Q: What does r2SCAN+rVV10 give for Ge6SeS5 in Cm?
A: The density is 4.310 g/cm³, the mean distance to the nearest neighbour is 2.428 Å, the lattice constant a is 6.290 Å, the lattice constant b is 10.90 Å, the lattice constant c is 7.874 Å and the β of the conventional cell is 105.5 °.

Task: estimate the DFT-r2SCAN result for Sr2ZrPbO6 in Pm.
Answer: density 4.967 g/cm³, mean distance to the nearest neighbour 2.105 Å, lattice constant a 6.158 Å, lattice constant b 3.950 Å, lattice constant c 8.329 Å and β of the conventional cell 109.9 °

Q: What does DFT-r2SCAN give for AuInPd2 in P4mm?
A: The density is 12.80 g/cm³, the mean distance to the nearest neighbour is 2.777 Å, the lattice constant a is 3.471 Å, the lattice constant c is 5.652 Å and the mean distance from the Pd site to its first shell of neighbours is 2.954 Å.

Task: estimate the DFT-HSE06 result for Mg2BeZnSe4 in I-42m.
Answer: density 3.964 g/cm³, mean distance to the nearest neighbour 2.366 Å, lattice constant a 5.653 Å, lattice constant c 11.51 Å and mean distance from the Be site to its 4 nearest neighbours 2.265 Å